DFT results

PtPdSi (space group Amm2), (010) surface, 9.3 Å film by r2SCAN (remark: doubtful: the cells may differ in a second way, such as a distortion that only some of them made, so their differences needn't come from the stated change) => vacuum work function 4.79 eV
BaSb (space group P-62m), V(Sb)× defect (site 2 of 2), barium-rich, 36 atoms/cell by PBEsol (remark: doubtful) => formation energy E_f -0.63 eV
ordered Sn0.25Ge0.75O2 (space group C2), Sb(Ge) defect (site 2 of 2), 1/6 substitution by r2SCAN0 => calculated HOMO-LUMO energy gap ΔEHL 2.581 eV, total spin magnetic moment of the cell 1 μB, largest local spin magnetic moment μ_spin 0.251 μB
Ag2ZnSiS4 (space group Pc), O(S) defect (site 2 of 4), 1/16 substitution by r2SCAN+D3(BJ)-ATM (remark: doubtful: it includes the strain energy of another functional's geometry) => substitutional energy -1.54 eV
Hf3PtS8 (space group P2/m), free-standing 2D crystal, 1L nanosheet by rVV10 => E_form -1.27 eV atom⁻¹
La3NTe3 (space group C2/m), P(N) defect, 1/4 substitution by HISS => calculated largest eigenvalue gap in the neighborhood of the Fermi level 1.823 eV, calculated HOMO-LUMO energy gap ΔEHL 1.823 eV
Zr7Te (space group Fm-3m), Te(Zr)× defect (next to 12 Zr), periodic cell with 32 atoms by HSE06 => electronic density of states near the Fermi level (within about 0.4 eV) 0.840 states/eV per atom
Pb3S2Br2 (space group C2/m), (001) facet, d_slab = 7.6 Å by HSE06 => E_vac − E_VBM 6.04 eV
NbRu3Ge2 (space group P4/mmm), neutral Ge-on-Nb antisite, 24-atom cell by HLE17 => electronic density of states near the Fermi level (within about 0.4 eV) 0.495 states/eV per atom
Ba2BiTaO6 (space group C2/m), Cs substituting for Ba, 1 in 6 by PBEsol => substitutional energy 3.47 eV
Ta3Si5C8 (space group P3m1), Ge substituting for C (site 3 of 8), 12.5% Ge by PBEsol => electronic density of states near the Fermi level (within about 0.4 eV) 0.334 states/eV per atom
Li3AgF4 (space group Pm-3m) by PBEsol => GH 20.70 GPa, VRH-averaged elastic modulus E 56.40 GPa, maximum zone-centre vibrational frequency of the computational cell 435.3 cm-1, Poisson's ratio (Hill) 0.362, polycrystalline P-wave velocity 5.051 km/s, isotropic aggregate VS 2.347 km/s